1. Cu2HfCl4F2 (Fmmm): r²SCAN+rVV10 crystallographic density Dx 3.92 g/cm³, ΔE vs. competing phases 94 meV per atom, cohesive energy (E_coh) 4.38 eV/atom
2. NaCuHfSe₃ (No. 63): r²SCAN+rVV10 crystallographic density Dx 6.52 g/cm³, ΔE vs. competing phases 13 meV per atom, cohesive energy (E_coh) 4.55 eV/atom
3. Co₂PdPt (No. 82): r2SCAN meta-GGA crystallographic density Dx 13.14 g/cm³, ΔE vs. competing phases 86 meV per atom, cohesive energy (E_coh) 4.82 eV/atom, density of states at the Fermi level 0.81 per eV per atom
4. monoclinic La₂CoMnO₆: DFT (PBE) crystallographic density Dx 6.78 g/cm³, ΔE vs. competing phases -8 meV per atom, cohesive energy (E_coh) 6.06 eV/atom, density of states at the Fermi level 0.11 per eV per atom
5. KCr₃O₈ (No. 12): r²SCAN+U crystallographic density Dx 3.02 g/cm³
6. In4PbBi5 (R3m): r2SCAN meta-GGA crystallographic density Dx 7.33 g/cm³, ΔE vs. competing phases 27 meV per atom, cohesive energy (E_coh) 2.42 eV/atom, density of states at the Fermi level 0.12 per eV per atom
7. LiMnTiBr₆ (No. 5): r²SCAN+U+rVV10 crystallographic density Dx 4.14 g/cm³, ΔE vs. competing phases -3 meV per atom
8. Na₂AuO₂ (No. 72): HSE06+D3 crystallographic density Dx 5.96 g/cm³